First-principles data

Compound, Space group, Functional, Result
Cs4(O2)F3, C2/c, HSE06, computed Eg 2.62 eV
Ca3Hf2ZrN6, No. 12, GW (G0W0@r2SCAN), computed Eg 1.57 eV
Ba2Gd2Co4O11, P2/m, r2SCAN+U, g(EF) 0.10 per eV per atom
GaAl2, Fddd, r2SCAN, small-sphere absorption in water over the 400–700 nm range 2.1 μm²/μm³; small-sphere absorption in water over the 700–1350 nm range 0.74 μm²/μm³
KIn(TeO3)2, No. 62, r2SCAN shifted to the HSE06 gap, direct optical absorption onset E_onset at 1 μm⁻¹ 4.38 eV; computed optical absorption onset relative to Eg 0.28 eV; direct optical absorption onset E_onset at 10 μm⁻¹ 4.68 eV; α_dir(589 nm) 0.00 per μm; η_max of an ideal 0.5 μm thick solar cell (direct transitions only) 0.0 %
RbPuSiSe4, No. 2, r2SCAN+rVV10, net magnetization 0.71 μB per atom
BaMgZn2In2, P-3m1, r2SCAN, Ba 5d PDOS at EF (states/eV/Ba atom) 0.80; Zn 3d PDOS at EF (states/eV/Zn atom) 0.009; In 5s PDOS at EF (states/eV/In atom) 0.024; In 5p PDOS at EF (states/eV/In atom) 0.57
RbSc5S8, C2/m, r2SCAN, energy separation ΔE to the next valence band 0.00 eV
CaMoO3(SeO3), No. 2, r2SCAN, shear modulus 39.5 GPa; E-modulus 100 GPa; Poisson's ratio (μ) 0.27; theoretical density 4.33 g cm⁻³; bulk modulus 65.7 GPa; A^U 1.2
TiNi5Al4, P4/mmm, r2SCAN, slope of ln(magnetic moment) vs. ln(volume) 2.36; bulk modulus 174 GPa
ScAg2Al, No. 194, r2SCAN, 11 component of the elastic stiffness tensor in Voigt notation 172 GPa; 12 component of the elastic stiffness tensor in Voigt notation 79.8 GPa; 13 component of the elastic stiffness tensor in Voigt notation 54.6 GPa; 33 component of the elastic stiffness tensor in Voigt notation 177 GPa; 44 component of the elastic stiffness tensor in Voigt notation 39.9 GPa
Y2MoO3(SeO3)3, No. 2, r2SCAN, hole effective mass at 31° from the normal to the ac plane 3.9 mₑ; hole effective mass at 32° from the normal to the bc plane 7.2 mₑ; hole eff. mass (45° from c) 8.1 mₑ